| formula | system | theory | remark | log10 of the surface reaction rate constant relative to the adsorbed state, k in s⁻¹, T = 250 °C |
|---|---|---|---|---|
| amorphous SiO2 surface bearing 4.1 OH groups per nm² | reaction O-[C4H12NSi]* + Ru(dmpd)2 → O-Ru(dmpd)* + [C4H12NSi]dmpd (Ru(dmpd)2 = bis(2,4-dimethylpentadienyl)ruthenium) at a full inhibitor layer of bis(dimethylamino)dimethylsilane (bound by SiMe2(NMe2)2 + H* → SiC4H12N* + C2H7N; 2.1 per nm²), less one molecule per cell,, 1.45 nm² cell, gas at 10 Pa | transition-state theory on HSE06-D3(BJ)//r²SCAN+rVV10 | not checked against measurements; from a constrained structure, not a true saddle; one patch of a glass that a learned potential made; the reference layer relaxed to a lower form; the slab has a lower form; with estimated vibrations | -33.0 |